We ran rev-vdW-DF2 on Cu2HfCl6 (P-3) and found that its formation energy is -1.34 eV/atom.
We ran r²SCAN on Ba2La2Cu13 (R-3m) and found that its formation energy is -0.06 eV/atom.
We ran r2SCAN+U+rVV10 on Cr3O2Cl2 (C2/m) and found that its formation energy is -1.50 eV/atom.
We ran vdW-DF-cx on TlIF4 (P4/m) and found that its formation energy is -1.56 eV/atom.
When Cs2Cu7Se6 (C222) is calculated with r²SCAN, the formation energy is -0.46 eV/atom.
We ran r²SCAN on K4Na5Lu9O18 (P-3m1) and found that its formation energy is -3.03 eV/atom.
When Ba2PbHfO6 (Fm-3m) is calculated with r²SCAN, the formation energy is -2.79 eV/atom.
When Pd6Si2P (P-6) is calculated with BEEF-vdW, the formation energy is -0.57 eV/atom.
When PaCoB4 (Cmmm) is calculated with GGA-PBE, the formation energy is -0.59 eV/atom.
When Hf5AlSn3 (P63/mcm) is calculated with r²SCAN, the formation energy is -0.46 eV/atom.
When Ru2IrP2 (P-3m1) is calculated with r²SCAN, the formation energy is -0.57 eV/atom.
When Na2SnS3 (C2/c) is calculated with r²SCAN, the formation energy is -0.96 eV/atom.